Within transition-state theory on r2SCAN+rVV10, HfCl4 adsorbed on a full inhibitor layer of imidazole (bound by imidazole → C3H3N2* + ½ H2; 6.1 per nm²), less one molecule per cell, on clean tungsten (110) surface (1.48 nm² supercell) (remark: not checked against measurements; the inhibitors move aside, over an unknown barrier; with estimated vibrations) is found to have a kB T² d ln k_des/dT for molecular desorption at 250 °C of 1.40 eV, a base-10 logarithm of the Arrhenius A factor for non-dissociative desorption in s⁻¹ at 250 °C of 18.3, a log10 of the rate constant for non-dissociative desorption in s⁻¹ at 150 °C of 1.6, a log10 of the rate constant for non-dissociative desorption in s⁻¹ at 250 °C of 4.8 and a log10 of the rate constant for non-dissociative desorption in s⁻¹ at 350 °C of 7.0.

Bis(cyclopentadienyl)cobalt adsorbed on a full inhibitor layer of butanethiol (bound by BuSH → C4H9S* + ½ H2; 5.7 per nm²) on clean ruthenium (0001) surface (1.57 nm² supercell) was studied in transition-state theory on rev-vdW-DF2//r2SCAN+rVV10 (remark: not checked against measurements; with estimated vibrations), where its kB T² d ln k_des/dT for molecular desorption at 250 °C equals 0.43 eV, its log10 of the rate constant for non-dissociative desorption in s⁻¹ at 150 °C equals 11.3, its log10 of the rate constant for non-dissociative desorption in s⁻¹ at 250 °C equals 12.3 and its log10 of the rate constant for non-dissociative desorption in s⁻¹ at 350 °C equals 13.0.

MoCl5 adsorbed on a full inhibitor layer of acetylacetone (enol) (bound by Hacac + OH* → C5H7O2* + H2O; 3.3 per nm²) on amorphous HfO2 with 6.7 OH per nm² (1.19 nm² cell) was studied in transition-state theory on optB88-vdW//r2SCAN+rVV10 (remark: not checked against measurements; an electron may have moved between the precursor and the surface; one patch of a glass that a learned potential made; the adsorbed precursor is ionized, so this holds only at about one per cell; with estimated vibrations), where its kB T² d ln k_des/dT for molecular desorption at 400 °C equals 0.96 eV, its log10 of the rate constant for non-dissociative desorption in s⁻¹ at 250 °C equals 7.0, its log10 of the rate constant for non-dissociative desorption in s⁻¹ at 400 °C equals 9.2 and its log10 of the rate constant for non-dissociative desorption in s⁻¹ at 550 °C equals 10.4.

Within transition-state theory on rev-vdW-DF2//r2SCAN+rVV10, bis(acetylacetonato)dioxomolybdenum adsorbed on bare TiN(100) surface (1.78 nm² supercell) (remark: not checked against measurements; crowded by its periodic images; the adsorbed molecule has a nearly broken bond) is found to have a kB T² d ln k_des/dT for molecular desorption at 250 °C of 4.60 eV, a log10 of the rate constant for non-dissociative desorption in s⁻¹ at 150 °C of -33.0, a log10 of the rate constant for non-dissociative desorption in s⁻¹ at 250 °C of -22.5, a log10 of the rate constant for non-dissociative desorption in s⁻¹ at 350 °C of -15.4 and a log10 of the rate constant for non-dissociative desorption in s⁻¹ at 450 °C of -10.3.

MoO2Cl2 adsorbed on Mo(110) surface covered by half a monolayer of oxygen on triply coordinated sites in a (2×1) pattern (1.12 nm² supercell) was studied in transition-state theory on r2SCAN+rVV10 (remark: not checked against measurements; a bond of the adsorbed molecule is much longer than in the gas), where its kB T² d ln k_des/dT for molecular desorption at 250 °C equals 2.45 eV, its base-10 logarithm of the Arrhenius A factor for non-dissociative desorption in s⁻¹ at 250 °C equals 18.2, its log10 of the rate constant for non-dissociative desorption in s⁻¹ at 150 °C equals -11.0, its log10 of the rate constant for non-dissociative desorption in s⁻¹ at 250 °C equals -5.4, its log10 of the rate constant for non-dissociative desorption in s⁻¹ at 350 °C equals -1.6 and its log10 of the rate constant for non-dissociative desorption in s⁻¹ at 450 °C equals 1.1.

Within transition-state theory on optB88-vdW//r2SCAN+rVV10, tricarbonyl(trimethylenemethane)ruthenium adsorbed on a full inhibitor layer of thiophene (bound by thiophene → C4H3S* + ½ H2; 4.7 per nm²) on clean copper (111) surface (1.48 nm² supercell) (remark: not checked against measurements; with estimated vibrations) is found to have a kB T² d ln k_des/dT for molecular desorption at 250 °C of 0.50 eV, a log10 of the rate constant for non-dissociative desorption in s⁻¹ at 150 °C of 11.6 and a log10 of the rate constant for non-dissociative desorption in s⁻¹ at 250 °C of 12.8.

Within transition-state theory on r2SCAN+rVV10, MoO2Cl2 adsorbed on 1 ML H(fcc)/Co(0001) (0.84 nm² supercell) (remark: not checked against measurements; another reaction may be faster) is found to have a kB T² d ln k_des/dT for molecular desorption at 250 °C of 0.35 eV, a base-10 logarithm of the Arrhenius A factor for non-dissociative desorption in s⁻¹ at 250 °C of 16.2, a log10 of the rate constant for non-dissociative desorption in s⁻¹ at 150 °C of 12.0 and a log10 of the rate constant for non-dissociative desorption in s⁻¹ at 250 °C of 12.8.

MoO2Cl2 adsorbed on a full inhibitor layer of (dimethylamino)trimethylsilane (bound by SiMe3(NMe2) → SiC5H14N* + ½ H2; 1.9 per nm²), less one molecule per cell, on bare cubic TaN(100), distorted (1.54 nm² cell) was studied in transition-state theory on rev-vdW-DF2//r2SCAN+rVV10 (remark: not checked against measurements; a better pose may have been missed; its electronic state is in doubt; the ideal slab's distortion is peculiar to this cell; with estimated vibrations), where its kB T² d ln k_des/dT for molecular desorption at 400 °C equals 4.76 eV, its log10 of the rate constant for non-dissociative desorption in s⁻¹ at 250 °C equals -26.1, its log10 of the rate constant for non-dissociative desorption in s⁻¹ at 400 °C equals -15.9 and its log10 of the rate constant for non-dissociative desorption in s⁻¹ at 550 °C equals -9.4.